{"compound": "bare Cu(111)", "system": "reaction HfCp(NMe2)3 → C11H22HfN3* + H* (by C-H scission; HfCp(NMe2)3 = (cyclopentadienyl)tris(dimethylamido)hafnium) at a full inhibitor layer of 1-octanethiol (bound by OctSH → C8H17S* + ½ H2; 6.1 per nm²), less one molecule per cell,, 1.48 nm² cell, gas at 10 Pa", "method": "transition-state theory on rev-vdW-DF2//r2SCAN+rVV10", "remark": "not checked against measurements; a lower path may exist; a surface atom is drawn up, over an unknown barrier; from a constrained structure, not a true saddle; the final products' energy is unknown; with estimated vibrations", "log10 of the net rate per site in s⁻¹ at 150 °C, for this reaction in the absence of competing ones": -66.3, "log10 of the net rate per site in s⁻¹ at 250 °C, for this reaction in the absence of competing ones": -54.1, "log10 of the net rate per site in s⁻¹ at 350 °C, for this reaction in the absence of competing ones": -45.8}
{"compound": "a-Al2O3 with a surface OH coverage of 7.2 per nm²", "system": "reaction [C4H9O3P]H* + MoO2Cl2 → [C4H9O3P]MoO2Cl* + HCl at a full inhibitor layer of butylphosphonic acid (bound by BuPO3H2 + OH* → PC4H10O3* + H2O; 5.4 per nm²), less one molecule per cell,, 1.11 nm² periodic slab, gas held at 10 Pa", "method": "transition-state theory on optB88-vdW//r2SCAN+rVV10", "remark": "not checked against measurements; no saddle was found; one patch of a glass that a learned potential made; the products lie above the transition state; the reference layer relaxed to a lower form; the slab has a lower form; with estimated vibrations", "log10 of the net rate per site in s⁻¹ at 250 °C, for this reaction in the absence of competing ones": 3.4, "log10 of the net rate per site in s⁻¹ at 400 °C, for this reaction in the absence of competing ones": 2.4, "log10 of the net rate per site in s⁻¹ at 550 °C, for this reaction in the absence of competing ones": 1.9}
{"compound": "amorphous Si3N4 with 4.3 NH2 and 4.3 NH per nm²", "system": "reaction N-H* + Mo(NtBu)2(NMe2)2 → N-Mo(NtBu)2(NMe2)* + HNMe2 (Mo(NtBu)2(NMe2)2 = bis(tert-butylimido)bis(dimethylamido)molybdenum) at a full inhibitor layer of acetic acid (bound by AcOH + NH2* → C2H3O2* + NH3; 4.3 per nm²), 1.16 nm² cell, gas at 10 Pa", "method": "transition-state theory on ωB97M-V//r2SCAN+rVV10", "remark": "not checked against measurements; an unconfirmed saddle; crowded by its periodic images; its edge-sharing tetrahedra may be unusually reactive; one patch of a glass that a learned potential made; the slab has a lower form; with estimated vibrations", "log10 of the net rate per site in s⁻¹ at 150 °C, for this reaction in the absence of competing ones": -17.1, "log10 of the net rate per site in s⁻¹ at 250 °C, for this reaction in the absence of competing ones": -14.8, "log10 of the net rate per site in s⁻¹ at 350 °C, for this reaction in the absence of competing ones": -13.3}
{"compound": "a-SiO2 with a surface OH coverage of 4.1 per nm²", "system": "reaction O-[C3H9Si]* + HfCp(NMe2)3 → O-Hf(C5H5)(NMe2)2* + [C3H9Si]NMe2 (HfCp(NMe2)3 = (cyclopentadienyl)tris(dimethylamido)hafnium) at a full inhibitor layer of (dimethylamino)trimethylsilane (bound by SiMe3(NMe2) + H* → SiC3H9* + C2H7N; 2.8 per nm²), 1.45 nm² periodic slab, gas held at 10 Pa", "method": "transition-state theory on rev-vdW-DF2//r2SCAN+rVV10", "remark": "not checked against measurements; an unconfirmed saddle; one patch of a glass that a learned potential made; the slab has a lower form; with estimated vibrations", "log10 of the net rate per site in s⁻¹ at 150 °C, for this reaction in the absence of competing ones": -33.9, "log10 of the net rate per site in s⁻¹ at 250 °C, for this reaction in the absence of competing ones": -28.4, "log10 of the net rate per site in s⁻¹ at 350 °C, for this reaction in the absence of competing ones": -24.6}
{"compound": "a-TiO2 with a surface OH coverage of 4.1 per nm²", "system": "reaction C4H10O3P* + H2O → BuPO3H2 + OH* at a full inhibitor layer of butylphosphonic acid (bound by BuPO3H2 + OH* → PC4H10O3* + H2O; 3.4 per nm²), 1.46 nm² periodic slab, gas held at 10 Pa", "method": "transition-state theory on r2SCAN+rVV10", "remark": "this method missed its lab check on layers' densities and losses; an unconfirmed saddle; one patch of a glass that a learned potential made; the loss may only thin the layer; the products lie above the transition state; the saddle covers only an earlier part of the step; the saddle covers only part of the step; the top comes before the co-reactant splits; with estimated vibrations", "log10 of the net rate per site in s⁻¹ at 150 °C, for this reaction in the absence of competing ones": -11.9, "log10 of the net rate per site in s⁻¹ at 250 °C, for this reaction in the absence of competing ones": -9.3, "log10 of the net rate per site in s⁻¹ at 350 °C, for this reaction in the absence of competing ones": -7.5, "log10 of the net rate per site in s⁻¹ at 450 °C, for this reaction in the absence of competing ones": -6.1}
{"compound": "Ru (0001), bare", "system": "reaction Ru(EtCp)(dmpd) → C14H19Ru* + H* (by C-H scission; Ru(EtCp)(dmpd) = (2,4-dimethylpentadienyl)(ethylcyclopentadienyl)ruthenium) at a full inhibitor layer of butanethiol (bound by BuSH → C4H9S* + ½ H2; 5.7 per nm²), less one molecule per cell,, 1.57 nm² periodic slab, gas held at 10 Pa", "method": "transition-state theory on r2SCAN+rVV10", "remark": "not checked against measurements; a higher saddle may lie on the way; assumes that the H is carried off; with estimated vibrations", "log10 of the net rate per site in s⁻¹ at 150 °C, for this reaction in the absence of competing ones": -20.7, "log10 of the net rate per site in s⁻¹ at 250 °C, for this reaction in the absence of competing ones": -17.0, "log10 of the net rate per site in s⁻¹ at 350 °C, for this reaction in the absence of competing ones": -14.4}
{"compound": "a-Ta2O5 with a surface OH coverage of 4.7 per nm²", "system": "reaction [C5H7O2]* + Ru(tmm)(CO)3 → [C5H7O2]Ru(tmm)(CO)2* + CO (Ru(tmm)(CO)3 = tricarbonyl(trimethylenemethane)ruthenium) at a full inhibitor layer of acetylacetone (enol) (bound by Hacac + OH* → C5H7O2* + H2O; 3.1 per nm²), 1.27 nm² periodic slab, gas held at 10 Pa", "method": "transition-state theory on r2SCAN+rVV10", "remark": "not checked against measurements; an unconfirmed saddle; one patch of a glass that a learned potential made; the slab has a lower form; with estimated vibrations", "log10 of the net rate per site in s⁻¹ at 150 °C, for this reaction in the absence of competing ones": -19.3, "log10 of the net rate per site in s⁻¹ at 250 °C, for this reaction in the absence of competing ones": -15.7, "log10 of the net rate per site in s⁻¹ at 350 °C, for this reaction in the absence of competing ones": -13.3}
{"compound": "bare W(110)", "system": "reaction [C5H4N]* + Mo(CO)6 → [C5H4N]Mo(CO)5* + CO at a full inhibitor layer of pyridine (bound by pyridine → C5H4N* + ½ H2; 4.7 per nm²), less one molecule per cell,, 1.48 nm² cell, gas at 10 Pa", "method": "transition-state theory on r2SCAN+rVV10", "remark": "not checked against measurements; from a constrained structure, not a true saddle; other bonds change too; the top may be a constrained point on the way into the layer; with estimated vibrations", "log10 of the net rate per site in s⁻¹ at 150 °C, for this reaction in the absence of competing ones": -8.0, "log10 of the net rate per site in s⁻¹ at 250 °C, for this reaction in the absence of competing ones": -6.9, "log10 of the net rate per site in s⁻¹ at 350 °C, for this reaction in the absence of competing ones": -6.1}
{"compound": "a-HfO2 with a surface OH coverage of 6.7 per nm²", "system": "reaction O-H* + Hf(NEtMe)4 → O-Hf(NEtMe)3* + HNEtMe (Hf(NEtMe)4 = tetrakis(ethylmethylamido)hafnium) at a full inhibitor layer of (dimethylamino)trimethylsilane (bound by SiMe3(NMe2) + H* → SiC3H9* + C2H7N; 2.5 per nm²), 1.19 nm² periodic slab, gas held at 10 Pa", "method": "transition-state theory on r2SCAN+rVV10", "remark": "not checked against measurements; a surface atom is drawn up, over an unknown barrier; from a constrained structure, not a true saddle; one patch of a glass that a learned potential made; other bonds change too; the top may be a constrained point on the way into the layer; with estimated vibrations", "log10 of the net rate per site in s⁻¹ at 150 °C, for this reaction in the absence of competing ones": -15.4, "log10 of the net rate per site in s⁻¹ at 250 °C, for this reaction in the absence of competing ones": -13.9, "log10 of the net rate per site in s⁻¹ at 350 °C, for this reaction in the absence of competing ones": -12.8}
{"compound": "native oxide of tungsten, modeled as amorphous WO3 with 4.1 OH per nm²", "system": "reaction HfCp(OMe)3 → Hf(C5H5)(OMe)2* + OMe* (HfCp(OMe)3 = (cyclopentadienyl)trimethoxohafnium), 1.46 nm² periodic slab, gas held at 10 Pa", "method": "transition-state theory on rev-vdW-DF2//r2SCAN+rVV10", "remark": "this method missed its lab check on sticking probabilities; a lower path may exist; a structure isn't fully relaxed; one patch of a glass that a learned potential made; other bonds change too; the adsorbed molecule has a nearly broken bond; the product can fall back, so it assumes a further step that takes 1 s; with estimated vibrations", "log10 of the net rate per site in s⁻¹ at 150 °C, for this reaction in the absence of competing ones": -3.8, "log10 of the net rate per site in s⁻¹ at 250 °C, for this reaction in the absence of competing ones": -6.6, "log10 of the net rate per site in s⁻¹ at 350 °C, for this reaction in the absence of competing ones": -8.6, "log10 of the net rate per site in s⁻¹ at 450 °C, for this reaction in the absence of competing ones": -10.0}
{"compound": "hydrogen-passivated Si0.5Ge0.5(100)-(2×1) surface with a single H on every dimer atom", "system": "reaction Ge-H* + AsH3 → Ge-AsH2* + H2, 1.22 nm² periodic slab, gas held at 10 Pa", "method": "transition-state theory on optB88-vdW//r2SCAN+rVV10", "remark": "r2SCAN+rVV10 missed its lab check on sticking probabilities; one random arrangement of the alloy; with estimated vibrations", "log10 of the net rate per site in s⁻¹ at 150 °C, for this reaction in the absence of competing ones": -15.2, "log10 of the net rate per site in s⁻¹ at 250 °C, for this reaction in the absence of competing ones": -12.0, "log10 of the net rate per site in s⁻¹ at 350 °C, for this reaction in the absence of competing ones": -9.7, "log10 of the net rate per site in s⁻¹ at 450 °C, for this reaction in the absence of competing ones": -8.1}
{"compound": "bare TiN(100)", "system": "reaction C6H18NSi2* + H2 → SiMe3(NHSiMe3) + H* at a full inhibitor layer of hexamethyldisilazane (bound by SiMe3(NHSiMe3) → Si2C6H18N* + ½ H2; 1.7 per nm²), 1.78 nm² cell, gas at 10 Pa", "method": "transition-state theory on optB88-vdW//r2SCAN+rVV10", "remark": "r2SCAN+rVV10 missed its lab check on layers' densities and losses", "log10 of the net rate per site in s⁻¹ at 150 °C, for this reaction in the absence of competing ones": -8.3, "log10 of the net rate per site in s⁻¹ at 250 °C, for this reaction in the absence of competing ones": -4.4, "log10 of the net rate per site in s⁻¹ at 350 °C, for this reaction in the absence of competing ones": -1.9, "log10 of the net rate per site in s⁻¹ at 450 °C, for this reaction in the absence of competing ones": -0.5}
{"compound": "bare C54-TiSi2(001) slab", "system": "reaction MoCl5 → MoCl4* + Cl* at a full inhibitor layer of acetic acid (bound by AcOH → C2H3O2* + H*; 3.2 per nm²), less one molecule per cell,, 1.57 nm² periodic slab, gas held at 10 Pa", "method": "transition-state theory on r2SCAN+rVV10", "remark": "not checked against measurements; the slab has a lower form; with estimated vibrations", "log10 of the net rate per site in s⁻¹ at 250 °C, for this reaction in the absence of competing ones": 4.1, "log10 of the net rate per site in s⁻¹ at 400 °C, for this reaction in the absence of competing ones": 4.1, "log10 of the net rate per site in s⁻¹ at 550 °C, for this reaction in the absence of competing ones": 4.0}
{"compound": "OH-covered Cu2O(100) (5.6 bridging OH per nm²), a model for native Cu oxide", "system": "reaction O-H* + Hf(NEtMe)4 → O-Hf(NEtMe)3* + HNEtMe (Hf(NEtMe)4 = tetrakis(ethylmethylamido)hafnium), 1.43 nm² periodic slab, gas held at 10 Pa", "method": "transition-state theory on HSE06-D3(BJ)//r2SCAN+rVV10", "remark": "r2SCAN+rVV10 missed its lab check on sticking probabilities; an upper limit; no saddle was found", "log10 of the net rate per site in s⁻¹ at 150 °C, for this reaction in the absence of competing ones": 4.1, "log10 of the net rate per site in s⁻¹ at 250 °C, for this reaction in the absence of competing ones": 4.1, "log10 of the net rate per site in s⁻¹ at 350 °C, for this reaction in the absence of competing ones": 4.0, "log10 of the net rate per site in s⁻¹ at 450 °C, for this reaction in the absence of competing ones": 4.0}
{"compound": "Mo (110), bare", "system": "reaction MoO2(acac)2 → C10H13MoO6* + H* (by C-H scission; MoO2(acac)2 = bis(acetylacetonato)dioxomolybdenum) at a full inhibitor layer of aniline (bound by aniline → C6H6N* + ½ H2; 2.6 per nm²), 1.54 nm² periodic slab, gas held at 10 Pa", "method": "transition-state theory on r2SCAN+rVV10", "remark": "not checked against measurements; a product has no bond to the surface, and might desorb; assumes that the H is carried off; with estimated vibrations", "log10 of the net rate per site in s⁻¹ at 150 °C, for this reaction in the absence of competing ones": -8.0, "log10 of the net rate per site in s⁻¹ at 250 °C, for this reaction in the absence of competing ones": -7.5, "log10 of the net rate per site in s⁻¹ at 350 °C, for this reaction in the absence of competing ones": -7.1}
{"compound": "Pt (111), bare", "system": "reaction MoO2Cl2 → MoO2Cl* + Cl*, 1.07 nm² periodic slab, gas held at 10 Pa", "method": "transition-state theory on optB88-vdW//r2SCAN+rVV10", "remark": "r2SCAN+rVV10 missed its lab check on sticking probabilities; a higher saddle may lie on the way; a lower path may exist; its electronic state is in doubt; the adsorbed molecule has a nearly broken bond; the product can fall back, so it assumes a further step that takes 1 s", "log10 of the net rate per site in s⁻¹ at 150 °C, for this reaction in the absence of competing ones": 1.2, "log10 of the net rate per site in s⁻¹ at 250 °C, for this reaction in the absence of competing ones": -1.4, "log10 of the net rate per site in s⁻¹ at 350 °C, for this reaction in the absence of competing ones": -3.3, "log10 of the net rate per site in s⁻¹ at 450 °C, for this reaction in the absence of competing ones": -4.6}
{"compound": "model Ru native oxide: disordered RuO2 overlayer on Ru(0001), 3.8 OH per nm²", "system": "reaction Ru(tmm)(CO)3 → Ru(tmm)(CO)2* + CO (Ru(tmm)(CO)3 = tricarbonyl(trimethylenemethane)ruthenium) at a full inhibitor layer of butanethiol (bound by BuSH + OH* → C4H9S* + H2O; 3.8 per nm²), less one molecule per cell,, 1.57 nm² periodic slab, gas held at 10 Pa", "method": "transition-state theory on r2SCAN+rVV10", "remark": "not checked against measurements; a spectator ligand has slipped on or left its metal; an unconfirmed saddle; its electronic state is in doubt; one patch of a glass that a learned potential made; the reference layer relaxed to a lower form; with estimated vibrations", "log10 of the net rate per site in s⁻¹ at 150 °C, for this reaction in the absence of competing ones": -25.5, "log10 of the net rate per site in s⁻¹ at 250 °C, for this reaction in the absence of competing ones": -20.9, "log10 of the net rate per site in s⁻¹ at 350 °C, for this reaction in the absence of competing ones": -17.7}